DFT results

When TaCuB in Cmcm, No. 63 (under 8 GPa) is calculated with HSE, the density of states N(E) averaged over approximately EF ± 0.2 eV is 0.286 states/eV per atom.
We ran LDA on Ti2IrAl3 in Cmmm and found that its density of states N(E) averaged over approximately EF ± 0.2 eV is 0.677 states/eV per atom.
We ran rSCAN on Ba2AgAu4Sb3 in P-4m2, No. 115 and found that its density of states N(E) averaged over approximately EF ± 0.2 eV is 0.277 states/eV per atom.
When TaSn2 in P6422 is calculated with r²SCAN, the density of states N(E) averaged over approximately EF ± 0.2 eV is 0.479 states/eV per atom.
When V2C in P-3m1, No. 164 is calculated with TPSS, the density of states N(E) averaged over approximately EF ± 0.2 eV is 0.481 states/eV per atom.
When MoC in P-6m2, No. 187 (using the VC cell parameters) is calculated with TPSS, the density of states N(E) averaged over approximately EF ± 0.2 eV is 0.190 states/eV per atom and the mean Fermi velocity ⟨vF⟩ is 6.522 10⁵ m/s.
When LaNiCuSi2 in P4/nmm, No. 129 (ε_biax = +1.5% in the (001) plane, all other strains zero) is calculated with GGA-PBEsol, the density of states N(E) averaged over approximately EF ± 0.2 eV is 0.410 states/eV per atom, the strain energy is 6.110 meV/atom and the direction-averaged in-plane stress σip (positive for tension) is 3.962 GPa.
We ran GGA-PBEsol on ZrIrNiSn in R3m, No. 160 (uniaxial strain ∥ [11-20]: -1.2%) and found that its density of states N(E) averaged over approximately EF ± 0.2 eV is 0.685 states/eV per atom, its mean Fermi velocity ⟨vF⟩ is 3.456 10⁵ m/s, its strain energy is -2.092 meV/atom and its applied uniaxial stress (σ > 0 for tension) is -0.147 GPa.